Simulation summary

compound; symmetry; case; functional; remark; result
Zn₄P₆N₁₂S; I-43m, No. 217; holes; HSE06+SOC; -; "S at carrier concentration 1e+18 cm⁻³ and T = 900 K 839 uV/K; S at carrier concentration 1e+19 cm⁻³ and T = 900 K 640 uV/K; S at carrier concentration 1e+20 cm⁻³ and T = 900 K 442 uV/K; S at carrier concentration 1e+21 cm⁻³ and T = 900 K 244 uV/K"
BaTaF₇ (barium tantalum fluoride); P2₁/m, No. 11; -; r²SCAN; without LO-TO splitting; highest Γ-point phonon frequency 652 cm^-1